According to a collision-limit estimate on r2SCAN-D4//PBE0-D3(BJ), the gas-phase reaction BCl2(NiPr2) → BCl2 + NiPr2 (remark: not checked against measurements) has an upper-limit estimate of log10(k∞ / s⁻¹) at T = 200 °C of -30.8, an upper-limit estimate of log10(k∞ / s⁻¹) at T = 300 °C of -21.9 and an upper-limit estimate of log10(k∞ / s⁻¹) at T = 400 °C of -15.6.
At the ωB97X-D3(BJ) level, gaseous GeH3(CF3) (name: (trifluoromethyl)germane) shows a zero-point vibrational energy of 1.025 eV, a min. harmonic vib. freq. of 111 cm-1 and a highest harmonic vibrational frequency of 2230 cm-1.
According to LDA on r2SCAN+rVV10 geometries, a shorted capacitor of tetragonal (P4mm) PbTiO3 (001) between RuO2-ended SrRuO3(001) electrodes (17 cation planes thick, ending in PbO, cubic perovskite SrRuO3 strained to fit the film, abrupt single-domain model, with Ba in place of all the outermost cations at its top interface, polarized toward the top interface) (remark: the same calculation in HSE06 missed its lab check; carriers spilled into the film in r2SCAN+rVV10, so barriers and fields reflect a pinned band edge, not the interface) has a Schottky barrier for electrons ΦBn (P away from the contact) of 0.81 eV, an electron barrier Φe at the interface with positive bound polarization charge of -0.30 eV, a Φp (P pointing away from the interface) of 0.72 eV and a hole Schottky barrier height with polarization pointing toward the interface of 1.83 eV.
At the DFT (r2SCAN) level, TiAl3-type NbGa3 (r2SCAN-relaxed structure) shows a vF (Fermi-surface average) of 4.97 ×10⁵ m/s.